Ta3WSe4Te4 (space group P3m1), uniaxial strain ε = +1.5% along [0001] | rVV10 (remark: doubtful) | density of states within about 0.4 eV of the Fermi level: 0.603 states/eV per atom